Calculated properties

We ran HSE06 on r2SCAN geometries on an O atom (neighbours Ga at 1.86 Å (which has 4 O), Ga at 1.87 Å (3 O), Ga at 1.94 Å (4 O); 3.0 Å from the defect) at an O vacancy (charge +1; the missing O was bonded to 1 Ga and 2 Zn; nearest metals Ga at 1.8 Å, Zn at 2.6 Å, Zn at 2.8 Å, In at 3.0 Å and Ga at 3.7 Å) in low-density a-InGaZnO4 (ρ = 4.75 g/cm³) (remark: a learned potential made the glass; this form is never the stable one in HSE06) and found that its net s spin on the atom (in its PAW sphere) is 0.005 electrons and its net p spin on the atom (in its PAW sphere) is 0.053 electrons.